Simulation summary

At the optB88-vdW//rev-vdW-DF2 level, the reaction WCl6(gas) + 3/2 N2H4(gas) ⟶ W(solid) + 3/2 N2(gas) + 6 HCl(gas) (remark: this method missed its lab check, putting depositions too far uphill) shows a ZPE-uncorrected reaction energy (electronic energies only) of 1.18 eV, a Gibbs free energy change at 200 °C for gaseous reactants and products each at 1 bar of -2.90 eV, a Gibbs free energy change at 300 °C for gaseous reactants and products each at 1 bar of -3.60 eV and a Gibbs free energy change at 400 °C for gaseous reactants and products each at 1 bar of -4.30 eV.

At the rev-vdW-DF2 level, the reaction MoO2(acac)2(g) + 11 N2H4(g) → Mo(s) + 4 HCN(g) + 6 CO(g) + 18 NH3(g) (acac: acetylacetonate) (remark: this method missed its lab check, putting depositions too far uphill) shows a ZPE-uncorrected reaction energy (electronic energies only) of -1.78 eV, a Gibbs free energy change at 200 °C for gaseous reactants and products each at 1 bar of -14.88 eV, a Gibbs free energy change at 300 °C for gaseous reactants and products each at 1 bar of -17.32 eV and a Gibbs free energy change at 400 °C for gaseous reactants and products each at 1 bar of -19.75 eV.

At the rev-vdW-DF2 level, the reaction 1/2 [CoCl2]2(g) + 3 SiH3CH3(g) → CoSi2(s) + SiCl2(g) + 9/2 H2(g) + 3 CH3(g) (remark: this method missed its lab check, putting depositions too far uphill) shows a ZPE-uncorrected reaction energy (electronic energies only) of 3.93 eV, a Gibbs free energy change at 200 °C for gaseous reactants and products each at 1 bar of 0.61 eV, a Gibbs free energy change at 300 °C for gaseous reactants and products each at 1 bar of 0.02 eV and a Gibbs free energy change at 400 °C for gaseous reactants and products each at 1 bar of -0.57 eV.

According to r2SCAN+rVV10//rev-vdW-DF2, the reaction 1/2 [Cu(iPr-amd)]2(g) + 1/2 H2O2(g) → Cu(s) + CH3CH(CH3)NC(CH3)NC(CH3)CH3(g) + H2O(g) (iPr-amd: N,N'-diisopropylacetamidinate) (remark: this method missed its lab check, putting depositions too far uphill) has a ZPE-uncorrected reaction energy (electronic energies only) of -1.30 eV, a Gibbs free energy change at 200 °C for gaseous reactants and products each at 1 bar of -2.29 eV, a Gibbs free energy change at 300 °C for gaseous reactants and products each at 1 bar of -2.48 eV and a Gibbs free energy change at 400 °C for gaseous reactants and products each at 1 bar of -2.67 eV.

According to rev-vdW-DF2, the reaction Ru(acac)3(g) + 45/16 Al(CH3)3(g) → Ru(s) + 45/16 Al(acac)(CH3)2(g) + 3/8 CHCCHCO(g) + 9/4 CH4(g) (acac: acetylacetonate) (remark: this method missed its lab check, putting depositions too far uphill) has a ZPE-uncorrected reaction energy (electronic energies only) of -6.35 eV, a Gibbs free energy change at 200 °C for gaseous reactants and products each at 1 bar of -7.12 eV, a Gibbs free energy change at 300 °C for gaseous reactants and products each at 1 bar of -7.28 eV and a Gibbs free energy change at 400 °C for gaseous reactants and products each at 1 bar of -7.44 eV.

At the RPBE//rev-vdW-DF2 level, the reaction 9 Cu(P(CH3)3)Cp(g) + 15/2 [AlH(CH3)2]2(g) → Cu9Al4(s) + 3 Al(CH3)2Cp(g) + 8 Al(CH3)3(g) + 6 CpH(g) + 9 P(CH3)3(g) + 9/2 H2(g) (remark: this method missed its lab check, putting depositions too far uphill) shows a ZPE-uncorrected reaction energy (electronic energies only) of -2.29 eV, a Gibbs free energy change at 200 °C for gaseous reactants and products each at 1 bar of -12.01 eV, a Gibbs free energy change at 300 °C for gaseous reactants and products each at 1 bar of -13.90 eV and a Gibbs free energy change at 400 °C for gaseous reactants and products each at 1 bar of -15.76 eV.

According to optB88-vdW//rev-vdW-DF2, the reaction Rh(hfac)(CO)2(g) + 1/2 CH3OH(g) → Rh(s) + 1/2 Hhfac(g) + CF3CHO(g) + 1/4 C2H4(g) + 5/2 CO(g) (Hhfac: hexafluoroacetylacetone (enol), hfac: hexafluoroacetylacetonate) (remark: this method missed its lab check, putting depositions too far uphill) has a ZPE-uncorrected reaction energy (electronic energies only) of 2.45 eV, a Gibbs free energy change at 200 °C for gaseous reactants and products each at 1 bar of 0.13 eV, a Gibbs free energy change at 300 °C for gaseous reactants and products each at 1 bar of -0.31 eV and a Gibbs free energy change at 400 °C for gaseous reactants and products each at 1 bar of -0.74 eV.

At the optB88-vdW//rev-vdW-DF2 level, the reaction Co(acac)2(g) + 6 O2(g) → Co(s) + 6 CO2(g) + 4 CO(g) + 7 H2(g) (acac: acetylacetonate) (remark: this method missed its lab check, putting depositions too far uphill) shows a ZPE-uncorrected reaction energy (electronic energies only) of -17.82 eV, a Gibbs free energy change at 200 °C for gaseous reactants and products each at 1 bar of -25.57 eV, a Gibbs free energy change at 300 °C for gaseous reactants and products each at 1 bar of -26.87 eV and a Gibbs free energy change at 400 °C for gaseous reactants and products each at 1 bar of -28.20 eV.

According to r2SCAN+rVV10//rev-vdW-DF2, the overall reaction ZrBr4(g) + 7 Al(CH3)3(g) = ZrAl3(s) + 4 Al(CH3)2Br(g) + 13 CH3(g) (remark: this method missed its lab check, putting depositions too far uphill) has a ZPE-uncorrected reaction energy (electronic energies only) of 19.90 eV, a Gibbs free energy change at 200 °C for gaseous reactants and products each at 1 bar of 13.16 eV, a Gibbs free energy change at 300 °C for gaseous reactants and products each at 1 bar of 11.97 eV and a Gibbs free energy change at 400 °C for gaseous reactants and products each at 1 bar of 10.80 eV.

At the RPBE//rev-vdW-DF2 level, the reaction Pt(CH3)3Cp(g) + 8 NH3(g) → Pt(s) + 8 HCN(g) + 15 H2(g) (remark: this method missed its lab check, putting depositions too far uphill) shows a ZPE-uncorrected reaction energy (electronic energies only) of 15.52 eV, a Gibbs free energy change at 200 °C for gaseous reactants and products each at 1 bar of 3.62 eV, a Gibbs free energy change at 300 °C for gaseous reactants and products each at 1 bar of 1.82 eV and a Gibbs free energy change at 400 °C for gaseous reactants and products each at 1 bar of 0.00 eV.

At the RPBE//rev-vdW-DF2 level, the reaction 4 Al(CH3CH(CH2)CH3)3(g) + TiCpCl3(g) → TiAl(s) + 3 AlCl(g) + 12 CH3C(CH2)CH3(g) + 5/3 CH3CCH(g) + 31/6 H2(g) (remark: this method missed its lab check, putting depositions too far uphill) shows a ZPE-uncorrected reaction energy (electronic energies only) of 11.90 eV, a Gibbs free energy change at 200 °C for gaseous reactants and products each at 1 bar of -2.18 eV, a Gibbs free energy change at 300 °C for gaseous reactants and products each at 1 bar of -4.73 eV and a Gibbs free energy change at 400 °C for gaseous reactants and products each at 1 bar of -7.28 eV.

At the RPBE//rev-vdW-DF2 level, the reaction Ni(acac)2(g) + SiH4(g) → NiSi(s) + 2 Hacac(g) + H2(g) (Hacac: acetylacetone (enol), acac: acetylacetonate) (remark: this method missed its lab check, putting depositions too far uphill) shows a ZPE-uncorrected reaction energy (electronic energies only) of -1.56 eV, a Gibbs free energy change at 200 °C for gaseous reactants and products each at 1 bar of -2.24 eV, a Gibbs free energy change at 300 °C for gaseous reactants and products each at 1 bar of -2.39 eV and a Gibbs free energy change at 400 °C for gaseous reactants and products each at 1 bar of -2.53 eV.

According to rev-vdW-DF2, the reaction Ti(CH3)2Cp2(g) + 2 SiHCl3(g) + 6 H2(g) → TiSi2(s) + 6 C2H4(g) + 6 HCl(g) (remark: this method missed its lab check, putting depositions too far uphill) has a ZPE-uncorrected reaction energy (electronic energies only) of 5.43 eV, a Gibbs free energy change at 200 °C for gaseous reactants and products each at 1 bar of 3.08 eV, a Gibbs free energy change at 300 °C for gaseous reactants and products each at 1 bar of 2.50 eV and a Gibbs free energy change at 400 °C for gaseous reactants and products each at 1 bar of 1.95 eV.

According to r2SCAN+rVV10//rev-vdW-DF2, the reaction Ni(dmap)2(g) + 3 Al(CH3)3(g) → NiAl(s) + 2 Al(dmap)(CH3)2(g) + 5 CH3(g) (dmap: 1-dimethylamino-2-propoxide) (remark: this method missed its lab check, putting depositions too far uphill) has a ZPE-uncorrected reaction energy (electronic energies only) of 2.60 eV, a Gibbs free energy change at 200 °C for gaseous reactants and products each at 1 bar of 0.44 eV, a Gibbs free energy change at 300 °C for gaseous reactants and products each at 1 bar of 0.06 eV and a Gibbs free energy change at 400 °C for gaseous reactants and products each at 1 bar of -0.31 eV.

At the optB88-vdW//rev-vdW-DF2 level, the reaction 11/3 AlH3(N(CH3)3)(g) + 1/2 [NiCl2]2(g) → NiAl3(s) + 2/3 AlCl3(g) + 11/3 N(CH3)3(g) + 11/2 H2(g) (remark: this method missed its lab check, putting depositions too far uphill) shows a ZPE-uncorrected reaction energy (electronic energies only) of -3.83 eV, a Gibbs free energy change at 200 °C for gaseous reactants and products each at 1 bar of -7.06 eV, a Gibbs free energy change at 300 °C for gaseous reactants and products each at 1 bar of -7.69 eV and a Gibbs free energy change at 400 °C for gaseous reactants and products each at 1 bar of -8.32 eV.

At the rev-vdW-DF2 level, the reaction 5 MoH2Cp2(g) + 3 SiCl4(g) + 11 H2(g) → Mo5Si3(s) + 5 CpH(g) + 15/2 C2H4(g) + 5 C2H2(g) + 12 HCl(g) (remark: this method missed its lab check, putting depositions too far uphill) shows a ZPE-uncorrected reaction energy (electronic energies only) of 17.04 eV, a Gibbs free energy change at 200 °C for gaseous reactants and products each at 1 bar of 7.94 eV, a Gibbs free energy change at 300 °C for gaseous reactants and products each at 1 bar of 5.90 eV and a Gibbs free energy change at 400 °C for gaseous reactants and products each at 1 bar of 3.90 eV.

At the r2SCAN+rVV10//rev-vdW-DF2 level, the reaction Ir(hfac)(CO)2(g) + 9/2 H2(g) + 3/2 O2(g) → Ir(s) + CF3CHO(g) + CO2(g) + 3 CO(g) + CH4(g) + H2O(g) + 3 HF(g) (hfac: hexafluoroacetylacetonate) (remark: this method missed its lab check, putting depositions too far uphill) shows a ZPE-uncorrected reaction energy (electronic energies only) of -6.26 eV, a Gibbs free energy change at 200 °C for gaseous reactants and products each at 1 bar of -8.57 eV, a Gibbs free energy change at 300 °C for gaseous reactants and products each at 1 bar of -9.14 eV and a Gibbs free energy change at 400 °C for gaseous reactants and products each at 1 bar of -9.69 eV.

According to r2SCAN+rVV10//rev-vdW-DF2, the reaction Zr(CH3)2Cp2(g) + Si2H6(g) → ZrSi2(s) + CpH(g) + 7/2 C2H4(g) + H2(g) (remark: this method missed its lab check, putting depositions too far uphill) has a ZPE-uncorrected reaction energy (electronic energies only) of 1.24 eV, a Gibbs free energy change at 200 °C for gaseous reactants and products each at 1 bar of -0.94 eV, a Gibbs free energy change at 300 °C for gaseous reactants and products each at 1 bar of -1.42 eV and a Gibbs free energy change at 400 °C for gaseous reactants and products each at 1 bar of -1.88 eV.

At the RPBE//rev-vdW-DF2 level, the reaction 2 Co(tmeda)Cl2(g) + SiCl4(g) + 4 H2(g) → Co2Si(s) + 2 tmeda(g) + 8 HCl(g) (tmeda: tetramethylethylenediamine) (remark: this method missed its lab check, putting depositions too far uphill) shows a ZPE-uncorrected reaction energy (electronic energies only) of 2.54 eV, a Gibbs free energy change at 200 °C for gaseous reactants and products each at 1 bar of 0.21 eV, a Gibbs free energy change at 300 °C for gaseous reactants and products each at 1 bar of -0.24 eV and a Gibbs free energy change at 400 °C for gaseous reactants and products each at 1 bar of -0.68 eV.

According to rev-vdW-DF2, the reaction Ni(CH2CHCH2)2(g) + 4 chd(g) → Ni(s) + 4 C6H6(g) + 3 C2H4(g) + 3 H2(g) (chd: 1,3-cyclohexadiene) (remark: this method missed its lab check, putting depositions too far uphill) has a ZPE-uncorrected reaction energy (electronic energies only) of -1.00 eV, a Gibbs free energy change at 200 °C for gaseous reactants and products each at 1 bar of -4.74 eV, a Gibbs free energy change at 300 °C for gaseous reactants and products each at 1 bar of -5.37 eV and a Gibbs free energy change at 400 °C for gaseous reactants and products each at 1 bar of -6.01 eV.

According to RPBE//rev-vdW-DF2, the reaction HfCl4(g) + 5/2 SiHCl3(g) + 3/2 H2(g) → HfSi(s) + 3/2 SiCl4(g) + 11/2 HCl(g) (remark: this method missed its lab check, putting depositions too far uphill) has a ZPE-uncorrected reaction energy (electronic energies only) of 5.21 eV, a Gibbs free energy change at 200 °C for gaseous reactants and products each at 1 bar of 4.10 eV, a Gibbs free energy change at 300 °C for gaseous reactants and products each at 1 bar of 3.87 eV and a Gibbs free energy change at 400 °C for gaseous reactants and products each at 1 bar of 3.65 eV.

According to RPBE//rev-vdW-DF2, the reaction 5 Ta(N(CH3)2)5(g) + 6 NH3(g) → Ta5N6(s) + 25 HCN(g) + 43/2 H2(g) + 25 CH4(g) (remark: this method missed its lab check, putting depositions too far uphill) has a ZPE-uncorrected reaction energy (electronic energies only) of 17.45 eV, a Gibbs free energy change at 200 °C for gaseous reactants and products each at 1 bar of -31.83 eV, a Gibbs free energy change at 300 °C for gaseous reactants and products each at 1 bar of -40.37 eV and a Gibbs free energy change at 400 °C for gaseous reactants and products each at 1 bar of -48.91 eV.

At the RPBE//rev-vdW-DF2 level, the reaction MoO2Cl2(g) + 5 SiH2I2(g) → MoSi2(s) + SiCl2(g) + 2 SiO(g) + 5/2 H2(g) + 5 HI(g) + 5 I(g) (remark: this method missed its lab check, putting depositions too far uphill) shows a ZPE-uncorrected reaction energy (electronic energies only) of 13.28 eV, a Gibbs free energy change at 200 °C for gaseous reactants and products each at 1 bar of 7.76 eV, a Gibbs free energy change at 300 °C for gaseous reactants and products each at 1 bar of 6.69 eV and a Gibbs free energy change at 400 °C for gaseous reactants and products each at 1 bar of 5.62 eV.

According to r2SCAN+rVV10//rev-vdW-DF2, the growth of solid Ti5Si3 from vapor-phase reactants (5 TiF4 + 13 SiH3CH3 → Ti5Si3 + 10 SiH2F2↑ + 3 H2↑ + 13 CH4↑) (remark: this method missed its lab check, putting depositions too far uphill) has a ZPE-uncorrected reaction energy (electronic energies only) of -6.90 eV, a Gibbs free energy change at 200 °C for gaseous reactants and products each at 1 bar of -9.75 eV, a Gibbs free energy change at 300 °C for gaseous reactants and products each at 1 bar of -10.48 eV and a Gibbs free energy change at 400 °C for gaseous reactants and products each at 1 bar of -11.22 eV.